Q: What does PET-MAD-S 1.6 (machine-learned potential) give for trigonal Ga$_{2}$ZnIr$_{2}$Mg (space group P$\bar{3}$m1, trigonal)?
A: The V/N is 14.3 Å3/atom.

Q: What does AM05 give for trigonal CdMgSSe (space group P3m1, trigonal)?
A: The effective mass of electrons is 0.17 m_0.

Task: estimate the MACE-MPA-0 (machine-learned potential) result for monoclinic Ga$_{3}$Al$_{2}$P$_{3}$Se$_{3}$ (space group Pm, monoclinic).
Answer: B$_{0}$ 55 GPa

Task: estimate the PET-MAD-S 1.6 (machine-learned potential) result for La4Se3O4 (space group Amm2) (-2.4% biaxial strain in the (010) plane, other dimensions held).
Answer: strain energy per atom 13.68 meV/atom and mean in-plane stress σ$_{∥}$ (positive = tensile) -4.612 GPa